DFT results

formula & system & method & average adsorption energy per adsorbate at a coverage of 0.9 nm⁻² (negative if bound) [eV] & average adsorption energy per adsorbate at a coverage of 5.4 nm⁻² (negative if bound) [eV] & average adsorption energy per adsorbate at a coverage of 7.2 nm⁻² (negative if bound) [eV] & average adsorption energy per adsorbate at a coverage of 9.0 nm⁻² (negative if bound) [eV] & average adsorption energy per adsorbate at a coverage of 10.8 nm⁻² (negative if bound) [eV] & average adsorption energy per adsorbate at a coverage of 14.4 nm⁻² (negative if bound) [eV] \\
\hline
an adlayer of CO on Mo(321) & 1.11 nm² cell & rev-vdW-DF2 & -2.23 & -2.19 & -2.05 & -1.96 & -1.86 & -1.66 \\